Within HSE06, a substitutional vanadium impurity at the Sn site in cassiterite (SnO₂) (charge 0, spin 1/2, about D2h symmetry, nucleus: Sn with 6 O at 2.06 to 2.08 Å, 3.7 Å from the atom with the most spin, mean of 4 alike) is found to have a ∫(ρ↑ − ρ↓) dV over the atom's Voronoi cell of 0.002 electrons, a PAW-sphere s spin population of the atom of 0.002 electrons and an integrated p spin density inside the atomic PAW sphere of 0.001 electrons. interstitial O in amorphous In-Zn oxide (In:Zn = 5:1) (mean over 3 sites with 3 In around the defect's anion, Fermi level at the conduction band minimum, against ½O2) was studied in HSE06 (remark: a learned potential made the glass; not checked against measurements, and a related check on crystals missed), where its defect formation energy E^f[X^q] for q = -2 equals -0.41 eV. Within PBEsol ΔSCF on HSE06 geometries, a Si atom (bonded to 1 H at 1.47 Å, 2 O at 1.64 to 1.68 Å and 1 N at 1.76 Å; bonded to the added H; 1.7 Å into the amorphous Si4O5N2 from the interface) at an O vacancy with added H (charge 0; spin moment 1 μB; 0.3 Å into the amorphous Si4O5N2 from the interface) in a stack of (001)Si/Si₄O₅N₂ structure (remark: atoms' shifts narrowly missed their lab check; one small model of the interface; the frozen core made Si's shifts 12% too large in test molecules) is found to have an initial-state contribution to the Si 2p core-level shift relative to the same atom without the defect of -0.33 eV and a final-state term of ΔEB(Si 2p) relative to the same atom in the defect-free model of -0.29 eV. Within transition-state theory on rev-vdW-DF2//r2SCAN+rVV10, the reaction CH3* + H* → CH4(g) (recombinative desorption) at two top atoms that face each other across a trough (Ge-CH3 and Ge-H) on otherwise H-covered Si(110) (1.25 nm² cell) (remark: r2SCAN+rVV10 missed its lab check on barriers; a state with two lone dangling bonds may have a lower, spin-polarized form) is found to have a log₁₀ of the first-order rate constant for crossing the barrier from the start of the path, in s⁻¹, at 400 °C of -2.6, a log₁₀ of the first-order rate constant for crossing the barrier from the start of the path, in s⁻¹, at 600 °C of 1.0, a log₁₀ of the first-order rate constant for crossing the barrier from the start of the path, in s⁻¹, at 800 °C of 3.3 and a log₁₀ of the first-order rate constant for crossing the barrier from the start of the path, in s⁻¹, at 1000 °C of 4.8. Within r2SCAN+rVV10, Ni_{Al} in tetragonal Al₂SbAs (P-4m2) (an ordered alloy) (remark: this charge state isn't settled) is found to have a nearest-neighbour Ni–As distance, charge state +1 of 2.35 angstrom and a Ni off-site displacement, q = +1 of 0.16 angstrom. Within r²SCAN, an O atom (bonded to 1 In and 2 Ga; 2.56 Å from the defect) at interstitial H (charge -1; as a hydroxyl; nearest metals Ga at 2.4 Å, Ga at 2.6 Å, In at 2.7 Å, Ga at 2.9 Å and In at 2.9 Å) in amorphous In-Ga-O with In:Ga = 1:2 (remark: such values missed their lab check; a learned potential made the glass; metals trap two of the electrons, and in HSE06 such forms are almost never as stable as charge +1; includes a lasting rearrangement of the glass) is found to have a ¹⁷O quadrupolar coupling constant C_Q of 5.75 MHz and a quadrupolar asymmetry parameter ηQ of 0.70. the reaction Rh(C2H4)2(acac)* + H* → Rh(C2H4)2* + Hacac* on Rh(111) precovered with 10.2 H per nm² (1.57 nm² cell, Hacac: acetylacetone (enol), acac: acetylacetonate) was studied in harmonic transition-state theory on optB88-vdW//rev-vdW-DF2 (remark: the same calculation in rev-vdW-DF2 missed its lab check on clean surfaces' barriers; only an estimate, as no saddle converged; may be too fast, as any rise to the separated fragments isn't counted), where its common logarithm of the rate constant of the forward reaction in s⁻¹ per site, at 200 °C and unit coverages equals 4.3, its common logarithm of the rate constant of the forward reaction in s⁻¹ per site, at 300 °C and unit coverages equals 6.3 and its common logarithm of the rate constant of the forward reaction in s⁻¹ per site, at 400 °C and unit coverages equals 7.6. atomic chlorine incorporated interstitially just below the (10-10)-oriented Ru surface (1.4 Cl atoms/nm², most stable site 2.15 to 4.3 Å deep) was studied in r2SCAN+rVV10 on rescaled rev-vdW-DF2 geometries (remark: the same calculation in rev-vdW-DF2 missed its lab check on pure metals; metastable, as a structure with a displaced host atom lies over 1 eV lower), where its absorption energy of chlorine with respect to gaseous HCl minus half a molecule of H₂ (negative values are exothermic) equals 7.39 eV and its energy relative to the Cl adatom equals 9.22 eV.